Formula & System & Theory & Remark & Activation barrier relative to the adsorbed reactant [eV] & E$_a$,rev (from separately adsorbed products) [eV] & E$_{TS}$ − E(gas-phase reactant) [eV] \\
\hline
reaction SiH3CH3* → CH3* + SiH3* on Ni-terminated δ-Ni2Si(100) (axes b < a < c) precovered with 5.7 Cl per nm² & in-plane cell area 1.05 nm² & optB88-vdW//rev-vdW-DF2 & the same calculation in rev-vdW-DF2 missed its lab check on clean surfaces' barriers; the layer rearranges into a higher form than its reference, and a lower one may exist; the barrier may be too low, as DFT didn't follow the whole path & 1.30 & 1.09 & -0.11 \\